DFT results

Compound & System & Method & Remark & Core-level shift ΔE$_{B}$ of Zn 2p3/2 referenced to Zn bonded to 2 C in isolated DEZ molecules [eV] \\
\hline
hydroxylated wurtzite ZnO(0001), with 5.6 bridging OH per nm² & Zn atom (bonded to 2 C, and to O and 2 Zn of the surface) of intact adsorbed ZnEt2, coverage 0.92 per nm² & PBEsol ΔSCF on r2SCAN+rVV10 geometries & not checked against measurements; the slab has an unscreened polarization field; at best metastable, as a reacted form is lower; a bond of the surface opens & -3.26 \\